Computed values

compound	symmetry	method	remark	result
Na3VP3O9N	P213	r2SCAN+U	-	nearest neighbours (P–O) 1.50 Å; nearest neighbours (P–N) 1.73 Å; nearest neighbours (V–O) 2.00 Å; nearest neighbours (Na–O) 2.32 Å
La2Ni2Cu3	C2/m	r²SCAN	-	resistivity times mean free path along worst axis 30.0 ×10⁻¹⁶ Ω m²
LiCu3Ru2O6	C2/m	r2SCAN with spin–orbit coupling	-	magnetic anisotropy constant 0.28 MJ/m³; magnetic anisotropy energy 0.12 meV per magnetic atom
Mn3SBr7	P3	r2SCAN+U+rVV10	-	magnetisation 0.50 T
Rh3Te2	Ibam	r²SCAN	-	nearest neighbours (Rh–Te) 2.55 Å
Rb2N2Se	C2/c	HSE	-	computed band gap 2.51 eV
ScCo3Ge2	C2/m	r²SCAN	-	electrons per atom (filled shells, Sc 3d) 1.9; band centre from the Fermi level (filled shells, Sc 3d) -2.22 eV; electrons per atom (filled shells, Co 3d) 7.9; band centre from the Fermi level (filled shells, Co 3d) -2.27 eV; electrons per atom (filled shells, Ge 4s) 1.4; band centre from the Fermi level (filled shells, Ge 4s) -9.50 eV
Sc6Sn2O	P-3m1	r²SCAN	-	states at Fermi level with spin-orbit coupling 0.57 per eV per atom
CaScPt	Pnma	r²SCAN	-	states at the Fermi level 0.87 per eV per atom
Hf4C2N	C2/m	r²SCAN	-	shear modulus 131 GPa; Young's modulus 324 GPa; Poisson ratio 0.24; density 12.9 g/cm³; hydrostatic bulk modulus 206 GPa; universal anisotropy index 0.31
Pd2Pt4Cu	C2/m	r²SCAN	-	computed band gap with spin-orbit coupling 0.00 eV
Sc6MnSb2	P-62m	r²SCAN	metallic, and in good metals electrons carry most of the heat	bulk over shear modulus 1.60; longitudinal sound speed 5.21 km/s; transverse sound speed 3.04 km/s; mean sound speed 3.37 km/s; Debye temperature 354 K; minimum lattice thermal conductivity 0.78 W/(m K)
Pd7AlP2Te2	I4/mmm	r²SCAN	-	colour CIELAB (L*) 87; colour CIELAB (a*) -3; colour CIELAB (b*) 5; colour CIELAB (C*) 5
Pb6Se5S	C2/m	r2SCAN+rVV10	-	electrons per atom (filled shells, Pb 6s) 1.9; band centre from the valence band top (filled shells, Pb 6s) -7.57 eV; electrons per atom (filled shells, Pb 6p) 1.6; electrons per atom (filled shells, Se 4p) 4.6; band centre from the valence band top (filled shells, Se 4p) -2.51 eV; electrons per atom (filled shells, S 3p) 4.7
Ti6Pd5Pt	Cmmm	r²SCAN	-	resistivity times mean free path along worst axis 10.7 ×10⁻¹⁶ Ω m²
CeGaSbO6	P-31c	r2SCAN shifted to the HSE06 gap	-	refractive index at long wavelengths 2.06; electronic permittivity 4.24; refractive index at 589 nm 2.13; birefringence at long wavelengths 0.020; birefringence at 589 nm 0.031; Abbe number 18
BaCaMg2Sn2	P-3m1	r²SCAN	-	states at the Fermi level per eV per atom of its element (Ba 5d) 0.24; states at the Fermi level per eV per atom of its element (Ca 3d) 0.10; states at the Fermi level per eV per atom of its element (Sn 5s) 0.006; states at the Fermi level per eV per atom of its element (Sn 5p) 0.13
Rb2Sc2Sb2O	I4/mmm	r2SCAN+rVV10	-	energy above hull 38 meV/atom; cohesive energy 4.19 eV/atom; density 4.53 g/cm³; formation energy with spin-orbit coupling -1.542 eV/atom
La5Ge2Sb	I4/mcm	r²SCAN	-	computed band gap 0.00 eV
La2NiSe	Cmcm	r2SCAN+rVV10	-	plasma frequency 2.51 eV; rms Fermi velocity 3.22 ×10⁵ m/s; resistivity times mean free path 26.8 ×10⁻¹⁶ Ω m²; lowest plasma frequency 1.35 eV; highest plasma frequency 3.22 eV; resistivity times mean free path along best axis 16.5 ×10⁻¹⁶ Ω m²
Mg9Ge5	R-3	r2SCAN shifted to the HSE06 gap	-	refractive index at 589 nm (across c) 5.59; refractive index at 589 nm (along c) 5.43
RbCaUBr6	P-31c	r2SCAN+U shifted to the HSE06 gap	-	refractive index at 589 nm (across c) 1.75; refractive index at 589 nm (along c) 1.73
K2Cd2TeO6	C2/m	r²SCAN	-	elastic constant (C44) 20.7 GPa; elastic constant (C55) 20.4 GPa; elastic constant (C66) 44.0 GPa; elastic constant (C15) -3.2 GPa; elastic constant (C25) 3.0 GPa; elastic constant (C35) -5.4 GPa
ZnS2	Pa-3	r²SCAN	-	bulk modulus 81 GPa